Simulation summary

a free-standing (011) film of 12 cation layers cut from antipolar orthorhombic (Pbca) ZrO2 (indexed on a 10.1 × 5.3 × 5.1 Å cell, bare) was studied in one-shot HSE06 on r2SCAN+rVV10 orbitals and geometries (remark: not checked against measurements; the k-mesh can miss a band edge), where its ionization energy averaged over both surfaces equals 7.38 eV, its average electron affinity (EA) of the top and bottom surfaces equals 2.02 eV and its computed bandgap (counting any surface states) equals 5.36 eV.
Within r2SCAN+rVV10, an isolated slab with 6 metal-atom layers built from bulk P21/c Hf0.5Zr0.5O2 in the (001) orientation (Hf and Zr alternating plane by plane, 2 surface O swapped one-for-one for NH on each side of a cell of area 27 Å²) (remark: not checked against measurements; sensitive to the arrangement of H; the k-mesh can miss a band edge) is found to have an ionization energy (IE) on the side with the higher vacuum energy of 5.94 eV, an E_vac − E_VBM at the surface with the lower E_vac of 5.52 eV, an electron affinity χ on the side with the higher vacuum level of 2.42 eV, an electron affinity of the surface with the lower vacuum level of 2.00 eV and a computed bandgap (counting any surface states) of 3.52 eV.
a polar o-phase (Pca21) HfO2 (010) film with 4 layers of metal ions and vacuum on both sides (polar along c, each face carrying 2 H2O per 26 Å² surface cell) was studied in r2SCAN+rVV10 (remark: not checked against measurements; sensitive to the arrangement of H; the k-mesh can miss a band edge), where its ionization energy averaged over both surfaces equals 7.27 eV, its average electron affinity (EA) of the top and bottom surfaces equals 2.21 eV and its computed bandgap (counting any surface states) equals 5.06 eV.